[rigid-ion Morse (force field)] Ruddlesden-Popper strontium orthotitanate (I4/mmm), (001) slab, film 18.8 angstroms in thickness: surface energy = 0.68 J/m²
[MACE-MPA-0 (machine-learned potential)] alpha-CsSO2F (Pnma), (010) surface, 9.5 Å film: surface energy = 0.21 J/m²
[PBEsol+D3(BJ)] CuPt-type In0.5Al0.5P, (11-20) slab, film 8.1 angstroms in thickness: surface energy = 1.05 J/m²
[PET-MAD-S 1.6 (machine-learned potential)] tetragonal LaSbTe (P4/nmm), (100) slab, film 8.7 angstroms in thickness: surface energy = 0.73 J/m²
[r²SCAN+D4] hexagonal lanthanum chloride (P63/m), (0001) slab, film 8.6 angstroms in thickness (remark: doubtful: it includes the strain energy of another functional's geometry): surface energy = 0.45 J/m²
[PBEsol] Au5Ag (C2/m), (110) surface, 5.4 Å film: surface energy = 1.27 J/m²
[PBEsol] ZnSiPAs (R3m), (11-20) surface, 7.8 Å film (remark: doubtful: it includes the strain energy of another functional's geometry): surface energy = 0.56 J/m²
[PBE] tetragonal Ga3P2As (I-4m2), (100) slab, film 3.9 angstroms in thickness (remark: doubtful: it includes the strain energy of another functional's geometry): surface energy = 0.52 J/m²